Simulation summary

Task: estimate the HSE06 result for a S-on-N substitution in beta-Si3N4 (charge state -2, total spin 1/2, N site with CN = 3 (avg. N–Si 1.74 Å), point group ≈ C1) (remark: this charge is never the stable one).
Answer: summed spin population Σρ(N) 0.23 electrons, summed spin population Σρ(S) 0.14 electrons and summed spin population Σρ(Si) 0.63 electrons

Q: What does PBEsol on HSE06 geometries give for a Ti-on-Si substitution in sinoite (Si2N2O) (q = -1, S = 1/2, approximately C1 symmetry)?
A: The summed spin population Σρ(N) is 0.09 electrons, the summed spin population Σρ(O) is 0.02 electrons, the summed spin population Σρ(Si) is 0.07 electrons and the summed spin population Σρ(Ti) is 0.82 electrons.